NaLiScSbS4 [P2/m] by PBEsol -> electron effective mass m* 0.76 m_e
YAuO2 [P63/mmc], +3% uniaxial deformation along [11-20] by SCAN -> electron effective mass m* 0.40 m_e
NaZn2AlSe4 [P1] by N12 -> electron effective mass m* 0.15 m_e
silver metasilicate (Ag2SiO3) [P212121] by PBEsol -> electron effective mass m* 0.58 m_e
tetragonal SZO, at p = 3 GPa by TASK -> electron effective mass m* 0.69 m_e
LiZnCdGaSe4 [I-4], under biaxial strain of +2.25% in the (110) plane by GLLB-SC -> electron effective mass m* 0.17 m_e
lanthanum stannate pyrochlore, -3% strain along [001], no Poisson relaxation by WC -> electron effective mass m* 0.33 m_e
C3H12GaN [R3m], at p = 8 GPa by LDA (remark: doubtful) -> electron effective mass m* 1.48 m_e
AgC2N3 [Pnma], +1.2% biaxial strain in the (100) plane by PBEsol (remark: doubtful) -> electron effective mass m* 0.78 m_e
C20H13Br2As [P-1] by optB86b-vdW -> electron effective mass m* 2.71 m_e
Ga4TeSe2S [P3m1] by r2SCAN+D3(BJ) -> electron effective mass m* 0.17 m_e
GdYO4 [Cm], fixed LuYO4 cell by PBEsol (remark: doubtful) -> electron effective mass m* 3.05 m_e
HfSnGe2O8 [C2/m] by PBEsol -> electron effective mass m* 0.29 m_e
chrysene (C18H12), at p = 1 GPa by SCAN+rVV10 -> electron effective mass m* 1.15 m_e
HfSn2GeO8 [Cmmm] by MS2 -> electron effective mass m* 0.27 m_e
Bi2Si3O9 [P63/m], +2.4% strain along [1-100], no Poisson relaxation by PBEsol -> electron effective mass m* 0.84 m_e